Computed values

Task: estimate the HSE06 result for rutile titanium(IV) oxide.
Answer: calculated largest eigenvalue gap in the neighborhood of the Fermi level 3.382 eV and calculated gap between the highest occupied and lowest unoccupied levels 3.382 eV
In experiments on it, the band gap is 3.1 eV (rutile, bulk).